Formula & Space group & System & Functional & Result \\
\hline
EuZn$_{2}$Sn$_{2}$(100) surface & P4/nmm, No. 129 & - & r2SCAN+rVV10 & electron work function 3.90 eV \\
Ho2Pd2In & P4/mbm & (100) surface & r2SCAN & surface formation energy 1.35 J m-2 \\
Ba(ClO3)2·H2O & C2/c & - & HSE06 & computed E$_{g}$ 7.07 eV \\
Ca$_{2}$Ge$_{3}$O$_{8}$ & C2/m, No. 12 & - & DD-RSH-CAM with spin-orbit coupling & computed E$_{g}$ 6.86 eV \\